Computed values

Task: estimate the HSE06, as a correction to r2SCAN result for As1 Mg2 N3(100) surface [Cmc2₁, no. 36].
Answer: IP_HSE06 5.12 eV and electron affinity χ calculated with HSE06 1.02 eV